Calculated properties

CCSD(T)//ωB97X-D3(BJ) predicts that the gas-phase ligand exchange GeCl4 + Ga(CH3)3 → GeCl3CH3 + Ga(CH3)2Cl (remark: not checked against measurements) has a reaction enthalpy at 298 K of -100.6 kJ/mol.
r²SCAN-D4//ωB97X-D3(BJ) gives the gas-phase protolysis Ga(CH3)I2 + HI → GaI3 + CH4 a reaction enthalpy at 298 K of -123.4 kJ/mol.
PW6B95-D3(BJ)//ωB97X-D3(BJ) gives the gas-phase reaction between Al(CH3)2Cl and GeH2 yielding the insertion product Al(GeH2CH3)(CH3)Cl a reaction enthalpy at 298 K of -159.2 kJ/mol.
PBE0-D3(BJ)//ωB97X-D3(BJ) gives Ti(OH)3F + H2O → Ti(OH)4 + HF (gas-phase protonolysis) (remark: the same calculation in ωB97M-V missed its lab check on transition metals' reaction enthalpies) a reaction enthalpy at 298 K of 51.9 kJ/mol.
PBE0-D3(BJ)//ωB97X-D3(BJ) predicts that the bimolecular oxidative-addition reaction between Rh(CH2CHCH2)(CO)(g) and HF(g) producing RhH(CH2CHCH2)F(CO)(g) (remark: the same calculation in ωB97M-V missed its lab check on transition metals' reaction enthalpies) has a reaction enthalpy at 298 K of -9.8 kJ/mol.
r²SCAN-D4//ωB97X-D3(BJ) predicts that the gas-phase protolysis Pt(MeCp)(CH3)3 + CH3SH → Pt(CH3S)(CH3)3 + MeCpH (MeCpH: 1-methylcyclopentadiene) (remark: the same calculation in ωB97M-V missed its lab check on transition metals' reaction enthalpies) has a reaction enthalpy at 298 K of 64.3 kJ/mol.
ωB97M-V//ωB97X-D3(BJ) gives the abstraction reaction CuCl(g) + GeH3(g) → Cu(g) + GeH3Cl(g) (remark: this method missed its lab check on transition metals' reaction enthalpies) a reaction enthalpy at 298 K of -37.3 kJ/mol, a Gibbs energy of reaction at 100 °C and 1 bar of -23.4 kJ/mol, a Gibbs energy of reaction at 200 °C and 1 bar of -19.7 kJ/mol, a Gibbs energy of reaction at 300 °C and 1 bar of -16.0 kJ/mol and a Gibbs energy of reaction at 400 °C and 1 bar of -12.4 kJ/mol.
PW6B95-D3(BJ)//ωB97X-D3(BJ) predicts that the gas-phase abstraction Rh(C2H4)2(acac) + NH2 → Rh(CH3C(O)CHC(CH2)O)(C2H4)2 + NH3 (acac: acetylacetonate) (remark: the same calculation in ωB97M-V missed its lab check on transition metals' reaction enthalpies) has a reaction enthalpy at 298 K of -56.7 kJ/mol.